DFT results

## the gas-phase abstraction Cu(iPr-amd) + CH3 → Cu(CH3CH(CH3)NC(CH2)NCH(CH3)CH3) + CH4, iPr-amd: N,N'-diisopropylacetamidinate
transition-state theory with Eckart tunneling on PW6B95-D3(BJ)//ωB97X-D3(BJ) results
remark: not checked against measurements
log10 rate constant (cm3 molecule-1 s-1, 100 °C, high-P limit): -17.3
log10 rate constant (cm3 molecule-1 s-1, 200 °C, high-P limit): -16.7
log10 rate constant (cm3 molecule-1 s-1, 300 °C, high-P limit): -16.2
log10 rate constant (cm3 molecule-1 s-1, 400 °C, high-P limit): -15.8

## heterostructure of Al₂O₃ on 4H-SiC with (0001) substrate orientation, Al atom (bonded to 5 O at 1.75 to 1.94 Å; 1.6 Å into the amorphous Al2O3 from the interface at the C face (000-1) of 4H-SiC) in a stack
PBEsol ΔSCF on HSE06 geometries results
remark: atoms' shifts narrowly missed their lab check; one small model of the interface; the frozen core made Al's shifts 12% off in test molecules
Al 2p chemical shift from the average binding energy in the bulk-like region of the amorphous Al₂O₃: -0.36 eV
initial-state component of the aluminum 2p chemical shift from the mean peak position inside the amorphous Al₂O₃: -0.09 eV
final-state screening component of the Al 2p XPS shift from the mean line in the bulk-like region of the amorphous Al₂O₃: -0.27 eV

## amorphous In-Ga-Zn-O (In:Ga:Zn = 1:3:2), O atom (bonded to 1 In, 1 Ga and 1 Zn; 3.00 Å from the defect) at an O vacancy holding one H (charge +1; as H on metal; the missing O was bonded to 2 Ga and 1 Zn; nearest metals Ga at 2.0 Å, Ga at 2.0 Å, Zn at 2.9 Å, Ga at 3.2 Å and Ga at 3.3 Å)
LAK on r2SCAN geometries results
remark: such values missed their lab check; a learned potential made the glass
¹⁷O quadrupolar coupling constant C_Q: 4.65 MHz

## bare Mo(110) surface, reaction triazole → C2H3N3* (with its ring open; triazole = 1,2,4-triazole), A = 1.12 nm² per cell
r2SCAN+rVV10 results
remark: this method missed its lab check on barriers
reaction barrier from the adsorbed state: 0.38 eV
transition-state energy relative to the separated reactants: -2.01 eV